When the (110) surface of NbC [F-43m] (6.8 Å film) is calculated with revPBE (remark: doubtful: it includes the strain energy of another functional's geometry), the E_surf is 1.77 J/m². In experiments on NbC (Fm-3m), the mean surface energy is 2.35 J/m². We ran r2SCAN on a (110)-oriented surface of aluminum (5.7 Å slab) (remark: doubtful: it includes the strain energy of another functional's geometry) and found that its E_surf is 0.98 J/m². Measurements on Al (Fm-3m) find a mean surface energy of 0.98 J/m². When a (110)-oriented surface of MgLiBi [F4̄3m] (6.9 Å slab) is calculated with BLYP (remark: doubtful: it includes the strain energy of another functional's geometry), the E_surf is 0.26 J/m². When a (112̄0)-oriented surface of cobalt aluminide [R3̄m] (6.7 Å slab) is calculated with PET-OMat-S (machine-learned potential), the E_surf is 1.87 J/m². We ran PBEsol on a (112̄0)-oriented surface of CdPb [P6̄m2] (8.5 Å slab) and found that its E_surf is 0.43 J/m². We ran r2SCAN on a (111)-oriented surface of NbCd₃ [Pm3̄m] (12.2 Å slab) and found that its E_surf is 1.48 J/m². We ran PW91 on a (101̄1)-oriented surface of T2-MgAl₂C₂ (7.9 Å slab) (remark: doubtful: it includes the strain energy of another functional's geometry) and found that its E_surf is 1.47 J/m². When the (11-20) surface of MgZn3S3Se [R3m] (3.9 Å film) is calculated with LDA (remark: doubtful: it includes the strain energy of another functional's geometry), the E_surf is 0.49 J/m². We ran PBE on a (112̄0)-oriented surface of scandium aluminate [R3c] (5.1 Å slab) and found that its E_surf is 1.32 J/m². When the (010) surface of beta-RuP4 [P-1] (13.2 Å film) is calculated with PBE, the E_surf is 1.55 J/m². When a (0001)-oriented surface of Ag₃Cd [P6₃/mmc] (7.2 Å slab) is calculated with revPBE (remark: doubtful: it includes the strain energy of another functional's geometry), the E_surf is 0.43 J/m². When a (010)-oriented surface of PtCuSn₂ [Pnnm] (7.0 Å slab) is calculated with LDA (remark: doubtful: it includes the strain energy of another functional's geometry), the E_surf is 1.14 J/m². When a (010)-oriented surface of FeNiB₂ [Pmc2₁] (11.7 Å slab) is calculated with PBEsol, the E_surf is 3.08 J/m². We ran PBE on a (100)-oriented surface of rutile vanadium dioxide (4.6 Å slab) and found that its E_surf is 0.58 J/m². When a (110)-oriented surface of SnSi₂ [I4₁/amd] (3.5 Å slab) is calculated with r2SCAN (remark: doubtful: it includes the strain energy of another functional's geometry), the E_surf is 0.87 J/m². When a (001)-oriented surface of HfZrN₂ [Pmmn] (11.0 Å slab) is calculated with PBE, the E_surf is 2.00 J/m².